DFT results

KLaO6SnZr [P-42_1m] by DFT-PBEsol => volume 13.5 Å³ per atom
CdFe6Ga [P4/mmm], fixed Fe6GaIn cell by DFT-PBEsol => density of states within about 0.2 eV of the Fermi level 0.716 states/eV per atom, spin polarisation near the Fermi level -39.10 %, shear modulus (Hill average) 54.59 GPa, Young's modulus (Hill average) 147.6 GPa, elastic constant C11 192.2 GPa, elastic constant C12 158.1 GPa
MgZn3Se2Te2 [P3m1] by TASK => hole mass (harmonic mean over directions) 0.402 m_e
GeNiZr [P4/nmm] by MACE-MPA-0 (machine-learned potential) => energy of formation -0.78 eV per atom
IrB2 (iridium diboride) [Pmmn], under 20 GPa pressure by TPSS => calculated band gap 0.00 eV
C10H6Cl2N2S2 [P-1], under 3 GPa pressure by DFT (r2SCAN) => hole mass (harmonic mean over directions) 3.972 m_e
Bi2Hf2PdRu [I-42d] by DFT (r2SCAN) => volume 22.0 Å³ per atom
NaS [Cmce], +1.5% shear strain between [100] and [010] by hybrid DFT (HSE06) => mean distance to the nearest neighbour 2.448 Å, shortest distance from S to its first shell of neighbours 2.116 Å, longest distance from S to its first shell of neighbours 2.116 Å
Ru3Pd3Al5Ga [Cmm2] by DFT (r2SCAN) => energy of formation -0.85 eV per atom
Au8Ag3 [C2/m], +3% biaxial strain in the (001) plane by vdW-DF-cx (remark: doubtful: the k-mesh, or the interpolation on it, may be too coarse) => density of states within about 0.4 eV of the Fermi level 0.258 states/eV per atom
Cr2FeGaN [P4/mmm], +2.4% biaxial strain in (001), no Poisson relaxation by DFT (r2SCAN) => calculated band gap 0.00 eV
Al3In2P3S3 [Pmm2] by DFT (r2SCAN) => volume 23.2 Å³ per atom